First-principles data

rev-vdW-DF2 run on boron nitride (BN) (space group P-6m2) finished: softest optical mode frequency at q = 0 (negative if unstable) = 48.79 1/cm
r²SCANh run on ordered PbHf0.5Ti0.5O3 (space group Pmm2), +1.5% axial strain in the [010] direction finished: calculated bandgap = 3.49 eV